We ran DFT (PBE) on SnGeS4 (space group Cmmm) and found that its E_f is -0.1 eV atom⁻¹.

We ran DFT-LDA on MgZnSe2 (space group P3m1) and found that its E_f is -0.9 eV atom⁻¹.

We ran r2SCAN+D3(BJ) on Hf2ZrS3Se3 (space group P3m1) (+1.5% biaxial strain in the (0001) plane) and found that its electron band mass is 0.55 m₀.

We ran DFT (PBEsol) on ZrTaNbVC4 (space group R3m) and found that its total density of states (TDOS) at EF is 0.423 states/eV per atom, its polycrystalline shear modulus in the Voigt-Reuss-Hill approximation is 204.6 GPa, its modulus of elasticity (Hill average) is 500.0 GPa, its C11 is 560.7 GPa, its C12 is 153.8 GPa and its C13 is 185.8 GPa.

When Mg2CeLa (space group Fm-3m) (-1% biaxial strain in the (001) plane) is calculated with DFT (PBEsol), the mean atomic volume is 28 Å^3/atom.

We ran r2SCAN meta-GGA on Sn2Sb2Se5 (space group Cm) and found that its cell length a is 13.22 angstrom, its lattice constant b is 5.865 angstrom, its unit-cell edge length c is 9.381 angstrom, its theoretical density is 5.607 g/cm^3, its average nearest-neighbor distance is 2.735 angstrom and its β angle of the conventional unit cell is 134.5 deg.

We ran PBE+D3(BJ) on GeSe2 (germanium diselenide) (space group P-3m1) and found that its C13 is 24.01 GPa, its C33 is 26.54 GPa, its C44 is 10.07 GPa and its νH is 0.295.

We ran DFT (PBE) on Cs2Rb2Cl3Br (space group P4mm) and found that its min. optical phonon freq. at Γ (imag. as negative) is 28.25 1/cm and its average high-frequency dielectric constant is 2.721.

When Sc3InAl2N6 (space group Cm) is calculated with SevenNet-l3i5 (machine-learned potential), the B0 is 192 GPa.

When Ge2Sb2S5 (space group Cm) is calculated with DFT-LDA, the mean atomic volume is 22 Å^3/atom.

We ran PET-OMAD-S (machine-learned potential) on HfTaC2 (space group Cm) and found that its E_f is -0.9 eV atom⁻¹.

We ran PET-OMAD-S (machine-learned potential) on Ti3Mo3Ge5 (space group Cm) and found that its min. optical phonon freq. at Γ (imag. as negative) is 21.21 1/cm.

When Ag2CuO3 (space group C2/c) (+1.5% uniaxial strain along [100]) is calculated with MACE-MPA-0 (machine-learned potential), the mean atomic volume is 14 Å^3/atom.

When Cd2BVO6 (space group R3) (constrained to the Mg2BVO6 lattice) is calculated with DFT (PBEsol), the hole effective mass (harmonic mean over directions) is 1.734 m₀.

When SnSiO4 (space group Cmmm) (uniaxial strain ε = +0.5% along [100]) is calculated with HSE06@PBE, the calculated minimum direct band gap is 3.619 eV.

When Bi2FeAlO6 (space group R3) (+1% uniaxial strain along [0001]) is calculated with MACE-MPA-0 (machine-learned potential), the energy relative to the unstrained structure is 0.611 meV atom⁻¹ and the uniaxial stress σ (positive in tension) is 1.562 GPa.

We ran HSE06@PBE on Ta2O5 (space group Pbam) and found that its calculated electronic band gap is 4.8 eV. Measurements on Ta2O5 (phase not stated) find a band gap of 4.0 eV (approximate).

When Ta3CN2 (space group Amm2) is calculated with DFT-LDA, the electronic DOS in a window of about ±0.4 eV centered on the Fermi energy is 0.227 states/eV per atom.

We ran PBE+D3(BJ) on NbWS2Te2 (space group P3m1) (uniaxial strain ∥ [1-100]: +2.4%, transverse dimensions constant) and found that its electronic DOS in a window of about ±0.2 eV centered on the Fermi energy is 0.636 states/eV per atom, its energy relative to the unstrained structure is 5.412 meV atom⁻¹ and its uniaxial stress σ (positive in tension) is 3.549 GPa.

We ran GLLB-SC on monoclinic LiYO2 (space group P21/c) (-1.2% biaxial strain in the (001) plane) and found that its electron band mass is 0.54 m₀.

When PtNi3Si4 (space group Pm) ([100]–[010] shear strain: +1.12%) is calculated with rVV10, the electronic DOS in a window of about ±0.2 eV centered on the Fermi energy is 0.325 states/eV per atom, the energy relative to the unstrained structure is 0.495 meV atom⁻¹ and the shearing stress (τ) is 1.067 GPa.

We ran DFT (PBE) on Ga2Al3N4As (space group R3m) (remark: doubtful) and found that its electronic DOS in a window of about ±0.2 eV centered on the Fermi energy is 0.121 states/eV per atom.

We ran HSE06 hybrid DFT on BaSrV2S6 (space group P-6m2) and found that its calculated electronic band gap is 0.0 eV.

We ran DFT (PBE) on InGa3N4 (space group Pm) (uniaxial strain ε = -2% along [010]) and found that its hole effective mass (harmonic mean over directions) is 0.295 m₀, its energy relative to the unstrained structure is 3.858 meV atom⁻¹ and its uniaxial stress σ (positive in tension) is -4.791 GPa.